## IrLi2I3Br3 [P1, no. 1]
MACE-MPA-0 (machine-learned potential) results
remark: doubtful: it includes the strain energy of another functional's geometry
heat of formation: -0.84 eV atom⁻¹

## CuAu2Sc3 [P4/mmm, no. 123], (101) facet, 9.4-Å-thick slab
DFT-HSE06 results
computed band gap Eg: 0.00 eV